Ni3Si (Pm-3m) was studied in DFT (r2SCAN), where its bulk modulus B_0 equals 241 GPa.
Within DFT (r2SCAN), orthorhombic CaGe4Li3Mg (Amm2) is found to have a bulk modulus B_0 of 40 GPa.
monoclinic phosphorus oxynitride (Cc) was studied in DFT (r2SCAN), where its bulk modulus B_0 equals 58 GPa. In the lab, PON (cristobalite-type, I-42d) shows a bulk modulus of 83 GPa (298 K, nonhydrostatic compression, Birch-Murnaghan fit spanning a subtle transition at 12-20 GPa, synchrotron X-ray diffraction).
monoclinic Bi2K3O12V3 (C2/c) was studied in DFT (r2SCAN), where its bulk modulus B_0 equals 42 GPa.
Y4CoSc3W4O24 (Cc) was studied in r2SCAN+rVV10, where its bulk modulus B_0 equals 175 GPa.
orthorhombic CdMg4S5 (Cmc21) was studied in DFT (r2SCAN), where its bulk modulus B_0 equals 60 GPa.
BiHfTaMoS6 (P63/m) was studied in DFT (PBEsol), where its bulk modulus B_0 equals 80 GPa.
Within DFT (r2SCAN), BaCa2SbN (P63/mmc) is found to have a bulk modulus B_0 of 50 GPa.
hexagonal B4HfMg (P6/mmm) was studied in DFT (r2SCAN), where its bulk modulus B_0 equals 189 GPa.
orthorhombic In2O4Pb (Pnma) was studied in r2SCAN+rVV10, where its bulk modulus B_0 equals 149 GPa.
Within DFT (r2SCAN), Pt3Tl2Se2 (R-3m) is found to have a bulk modulus B_0 of 34 GPa.
tetragonal Mg6Pd3Sn (P4/mmm) was studied in DFT (PBEsol), where its bulk modulus B_0 equals 63 GPa.
Within DFT (r2SCAN), Sr4PtAs2 (I-42d) is found to have a bulk modulus B_0 of 40 GPa.
Within r2SCAN+rVV10, monoclinic OS5Zr3 (Cm) is found to have a bulk modulus B_0 of 37 GPa.
Within r2SCAN+U, K2Fe(SeO3)2 (R-3m) is found to have a bulk modulus B_0 of 58 GPa.
Within DFT (r2SCAN), BaSrRuH6 (F-43m) is found to have a bulk modulus B_0 of 48 GPa.
monoclinic CaCo2GeO6 (C2/m) was studied in DFT (r2SCAN), where its bulk modulus B_0 equals 129 GPa.
Within r2SCAN+rVV10, trigonal Ge2InS (P-3m1) is found to have a bulk modulus B_0 of 44 GPa.
Within DFT (r2SCAN), monoclinic C5HfTa5 (C2/m) is found to have a bulk modulus B_0 of 290 GPa.
rhombohedral BeSiTe2 (R3m) was studied in r2SCAN+rVV10, where its bulk modulus B_0 equals 33 GPa.
Within DFT (r2SCAN), trigonal In4Se5 (P-3m1) is found to have a bulk modulus B_0 of 29 GPa.
tetragonal Nb2Ti2W2Zn (I4/mmm) was studied in DFT (r2SCAN), where its bulk modulus B_0 equals 173 GPa.
Within DFT (r2SCAN), cubic P3Pt (Im-3) is found to have a bulk modulus B_0 of 141 GPa.
orthorhombic As2Sn (Pbam) was studied in r2SCAN+rVV10, where its bulk modulus B_0 equals 24 GPa.
orthorhombic CdO2Zn (Pmn21) was studied in DFT (r2SCAN), where its bulk modulus B_0 equals 118 GPa.
Within DFT (r2SCAN), monoclinic AgCuP4 (P21/c) is found to have a bulk modulus B_0 of 86 GPa.
Within DFT (r2SCAN), orthorhombic Dy2EuN6Ta2W (Cmcm) is found to have a bulk modulus B_0 of 257 GPa.
trigonal Ca10N7Sc2 (P-3m1) was studied in DFT (r2SCAN), where its bulk modulus B_0 equals 47 GPa.
Within DFT (r2SCAN), Fe13Ga3 (Amm2) is found to have a bulk modulus B_0 of 155 GPa.
Within DFT (r2SCAN), hexagonal B4MoRu (P-6m2) is found to have a bulk modulus B_0 of 302 GPa.
Within DFT (r2SCAN), tetragonal Fe2Si2Sr (I4/mmm) is found to have a bulk modulus B_0 of 56 GPa.
Within DFT (r2SCAN), rhombohedral As4Cs3LiSi4Te4 (R3m) is found to have a bulk modulus B_0 of 5 GPa.